* cubic Ge1 O8 Sr6 (Fm-3m), In_Sr defect, 8.33% In doping: HSE06 (remark: doubtful) total magnetic moment per cell 0.000 μB, largest local magnetic moment (spin contribution) 0.000 μB